1. calcite-type InBO3, +1% [1-100] uniaxial strain: r²SCAN energy relative to the unstrained cell 0.695 meV/atom, uniaxial stress, positive in tension 2.318 GPa